Crystal & Symmetry & System & Method & Remark & Hf 4f initial-state CLS (binding-energy scale, perfect-crystal reference) of one atom at a distance of 2.4 Å from the defect centre [eV] & Hf 4f initial-state CLS (binding-energy scale, perfect-crystal reference) of one atom at a distance of 2.5 Å from the defect centre [eV] & Hf 4f initial-state CLS (binding-energy scale, perfect-crystal reference) of one atom at a distance of 2.6 Å from the defect centre [eV] & Hf 4f initial-state CLS (binding-energy scale, perfect-crystal reference) of one atom at a distance of 3.2 Å from the defect centre [eV] & Hf 4f initial-state CLS (binding-energy scale, perfect-crystal reference) of one atom at a distance of 3.3 Å from the defect centre [eV] \\
\hline
monoclinic HfO2 & P21/c & interstitial N next to interstitial N, charge 0 & r²SCAN & such values missed their lab check, which had only other elements; the frozen core may make Hf's shifts 10 to 20% too large & 0.40 & 0.29 & 0.30 & 0.10 & 0.14 \\